crystal, method, remark, "log10 of the forward rate constant in s⁻¹ (200 °C, per site at unit coverages)", "log10 of the forward rate constant in s⁻¹ (300 °C, per site at unit coverages)", "log10 of the forward rate constant in s⁻¹ (400 °C, per site at unit coverages)"
the reaction Al(CH3)3I* + MoI3* → Al(CH3)2I* + Mo(CH3)I3* on Mo(110), harmonic transition-state theory on rev-vdW-DF2, "this method missed its lab check on barriers; an adsorbate has partly split; a pose with a barely broken bond is lower; a bond is so stretched that an adsorbate may be little more than its pieces; close to its periodic image, so may depend on the cell's size; the barrier may be far too high, as the path may not begin at the reactant's lowest pose; only an estimate, as no saddle converged; a reactant or product has no intact minimum", 5.9, 7.0, 7.8